[r2SCAN molecular dynamics] (0001) surface of graphite, one impact of a neutral 14 eV Ar atom, impact at 60° to the surface normal on a slab at 0 K, incoming line at perpendicular distances of 1.80 and 0.95 Å from two uppermost C atoms, depth positive below the highest host atom and negative above (remark: one trajectory, not a mean): instantaneous depth of the bombarding particle 49.2 fs into the trajectory = -1.91 Å, instantaneous depth of the bombarding particle 51.1 fs into the trajectory = -1.90 Å, instantaneous depth of the bombarding particle 70.2 fs into the trajectory = -2.13 Å, instantaneous depth of the bombarding particle 89.4 fs into the trajectory = -2.59 Å, instantaneous depth of the bombarding particle 108.4 fs into the trajectory = -3.12 Å, instantaneous depth of the bombarding particle 127.5 fs into the trajectory = -3.65 Å
[r2SCAN molecular dynamics] Si(100)-(2×1), with one H on each dimer atom, one impact of a neutral 25 eV Ar atom, incident along the normal, on a line that passes 1.92 Å from Si 1.2 Å below the top and 0.14 Å from Si 2.5 Å below the top, slab at 0 K, depths below the host's highest atom, negative above it (remark: the slab is thin for this impact; one trajectory, not a mean): instantaneous depth of the bombarding particle 1.2 fs into the trajectory = -2.72 Å, instantaneous depth of the bombarding particle 7.1 fs into the trajectory = -2.07 Å, instantaneous depth of the bombarding particle 13 fs into the trajectory = -1.42 Å, instantaneous depth of the bombarding particle 19 fs into the trajectory = -0.77 Å, instantaneous depth of the bombarding particle 25.1 fs into the trajectory = -0.12 Å, instantaneous depth of the bombarding particle 31.7 fs into the trajectory = 0.52 Å
[r2SCAN molecular dynamics] adsorbate-free Si₀.₅Ge₀.₅(100) with p(2×2) dimer buckling, one impact of a neutral 25 eV Ar atom, incident along the normal, aimed at a point 0.1 Å from the highest atom, which is Ge, on a line that passes 0.09 Å from Ge at the top and 1.84 Å from Ge 1.7 Å below the top, slab at 0 K, depths below the host's highest atom, negative above it (remark: one trajectory, not a mean): instantaneous depth of the bombarding particle 54.6 fs into the trajectory = -1.85 Å
[r2SCAN molecular dynamics] bare Pt(111), one impact of a neutral 4 eV Xe atom, incident at 45° from the normal, on a line that passes 0.70 Å from Pt at the top and 1.57 Å from Pt at the top, slab at 0 K, depths below the host's highest atom, negative above it (remark: one trajectory, not a mean): instantaneous depth of the bombarding particle 167.1 fs into the trajectory = -1.94 Å, instantaneous depth of the bombarding particle 179.1 fs into the trajectory = -1.98 Å, instantaneous depth of the bombarding particle 215.1 fs into the trajectory = -2.33 Å, instantaneous depth of the bombarding particle 251.1 fs into the trajectory = -2.79 Å, instantaneous depth of the bombarding particle 323.1 fs into the trajectory = -3.76 Å, instantaneous depth of the bombarding particle 359.1 fs into the trajectory = -4.23 Å
[r2SCAN molecular dynamics] chlorinated monoclinic HfO2(-111), with 2.3 terminal Cl and 6.9 bridging Cl per nm², one impact of a neutral 25 eV Ar atom, incident along the normal, aimed at a point 0.1 Å from the highest atom, which is Cl, on a line that passes 0.07 Å from Cl 2.1 Å above the top and 0.70 Å from Hf 0.2 Å below the top, slab at 0 K, depths below the host's highest atom, negative above it (remark: one trajectory, not a mean): instantaneous depth of the bombarding particle 1.2 fs into the trajectory = -5.82 Å, instantaneous depth of the bombarding particle 7.1 fs into the trajectory = -5.17 Å, instantaneous depth of the bombarding particle 13.1 fs into the trajectory = -4.52 Å, instantaneous depth of the bombarding particle 19.4 fs into the trajectory = -3.88 Å, instantaneous depth of the bombarding particle 24.4 fs into the trajectory = -3.52 Å, instantaneous depth of the bombarding particle 39.8 fs into the trajectory = -3.26 Å
[r2SCAN molecular dynamics] bare W(100), one impact of a neutral 25 eV He atom, incident along the normal, on a line that passes 1.29 Å from W at the top and 1.64 Å from W at the top, slab at 0 K, depths below the host's highest atom, negative above it (remark: one trajectory, not a mean): instantaneous depth of the bombarding particle 0.4 fs into the trajectory = -3.27 Å, instantaneous depth of the bombarding particle 2.3 fs into the trajectory = -2.62 Å, instantaneous depth of the bombarding particle 4.1 fs into the trajectory = -1.97 Å, instantaneous depth of the bombarding particle 6 fs into the trajectory = -1.32 Å, instantaneous depth of the bombarding particle 8 fs into the trajectory = -0.68 Å, instantaneous depth of the bombarding particle 10.2 fs into the trajectory = -0.04 Å
[r2SCAN molecular dynamics] Cu(111) without adsorbates, one impact of a neutral 15 eV Ar atom, normal impact on a slab at 0 K, aimed 0.1 Å off center in the widest gap between top atoms, with top Cu atoms 1.36 and 1.47 Å off the incident axis, signed depth from the topmost host atom, negative outward (remark: one trajectory, not a mean): instantaneous depth of the bombarding particle 65.5 fs into the trajectory = -0.85 Å, instantaneous depth of the bombarding particle 88.9 fs into the trajectory = -1.44 Å, instantaneous depth of the bombarding particle 110.4 fs into the trajectory = -2.10 Å, instantaneous depth of the bombarding particle 130.5 fs into the trajectory = -2.75 Å, instantaneous depth of the bombarding particle 150.5 fs into the trajectory = -3.40 Å
[r2SCAN molecular dynamics] rearranged form of amorphous SiO2 with F, one impact of a neutral 5 eV F atom, incident along the normal, aimed at a point 0.1 Å from the highest Si atom, on a line that passes 0.89 Å from F 0.8 Å above the top and 0.10 Å from Si 0.4 Å below the top, slab at 0 K, depths below the host's highest atom, negative above it (remark: one trajectory, not a mean; a learned potential made the glass): instantaneous depth of the bombarding particle 71.3 fs into the trajectory = -0.82 Å, instantaneous depth of the bombarding particle 106.9 fs into the trajectory = -0.77 Å, instantaneous depth of the bombarding particle 145.9 fs into the trajectory = -1.06 Å, instantaneous depth of the bombarding particle 184.9 fs into the trajectory = -1.16 Å, instantaneous depth of the bombarding particle 223.9 fs into the trajectory = -1.41 Å
[r2SCAN molecular dynamics] rearranged form of amorphous Si3N4 with NH2 and NH, one impact of a neutral 5 eV H atom, incident along the normal, on a line that passes 1.12 Å from N 4.2 Å below the top and 0.41 Å from Si 5.2 Å below the top, slab at 0 K, depths below the host's highest atom, negative above it (remark: one trajectory, not a mean; a learned potential made the glass): instantaneous depth of the bombarding particle 0.3 fs into the trajectory = -0.89 Å, instantaneous depth of the bombarding particle 2.3 fs into the trajectory = -0.26 Å, instantaneous depth of the bombarding particle 4.4 fs into the trajectory = 0.37 Å, instantaneous depth of the bombarding particle 6.4 fs into the trajectory = 1.00 Å, instantaneous depth of the bombarding particle 8.4 fs into the trajectory = 1.63 Å, instantaneous depth of the bombarding particle 10.4 fs into the trajectory = 2.26 Å
[r2SCAN molecular dynamics] MoS₂ monolayer, one impact of a neutral 15 eV Ar atom, incidence along the surface normal, impact parameters of 1.44 Å and 1.89 Å with respect to two first-layer S atoms, surface temperature 0 K, depth counted downward from the top host atom (remark: one trajectory, not a mean): instantaneous depth of the bombarding particle 1.3 fs into the trajectory = -3.44 Å, instantaneous depth of the bombarding particle 8.9 fs into the trajectory = -2.79 Å, instantaneous depth of the bombarding particle 16.6 fs into the trajectory = -2.14 Å, instantaneous depth of the bombarding particle 24.8 fs into the trajectory = -1.50 Å, instantaneous depth of the bombarding particle 32.7 fs into the trajectory = -1.00 Å, instantaneous depth of the bombarding particle 38 fs into the trajectory = -0.77 Å